DFT results

Crystal  System  Method  Remark  Smallest-magnitude principal value of the ¹⁷⁷Hf hyperfine tensor [MHz]  Principal component of A(¹⁷⁷Hf) with the second-largest magnitude [MHz]  ¹⁷⁷Hf principal hyperfine coupling constant (largest in magnitude) [MHz]
baddeleyite-type hafnium(IV) oxide  nitrogen–zirconium defect pair (N_{i}–Zr_{Hf}), charge +2, spin 1/2, about C1 symmetry, nucleus: Hf with 7 O at 2.03 to 2.26 Å and 1 N at 2.93 Å, 2.93 Å from the atom with the most spin  HSE06  the isotropic part lacks core polarization  19.0  19.3  24.1